Within r²SCAN+rVV10, the (10-11) surface of CeAgZnAs2 (P3m1) (remark: may be polar) is found to have a surface energy of 0.68 J/m².

Within r²SCAN+rVV10, Pb3GeI8 (R-3m, #166) is found to have a bulk modulus of 15 GPa.

LiRh (Pm-3m) was studied in DFT-r2SCAN (remark: the magnetic order is undecided), where its largest atomic moment equals 0.37 μB, its magnetisation equals 0.18 T, its size of the spin polarisation at Fermi level equals 35 % and its lead of parallel spins over the best other order equals 3 meV per magnetic atom.

MgCu2GeSe2S2 (C2, #5) was studied in DFT-r2SCAN, where its density equals 4.44 g/cm³, its energy above competing phases equals 29 meV/atom and its cohesive energy equals 3.69 eV/atom.

ordered ZnSe0.8S0.2 (I-4, #82) was studied in r²SCAN+rVV10, where its bulk modulus equals 70 GPa.

Within DFT-r2SCAN, the (10-1) facet of iron cobalt silicide FeCoSi2 (P21, #4) is found to have a work function of 4.99 eV.

Within r²SCAN+rVV10, InSb3Se6 (R3m, #160) is found to have an energy of formation of -0.37 eV per atom.

Zr2O (Pbcn) was studied in DFT-r2SCAN, where its bulk modulus equals 170 GPa.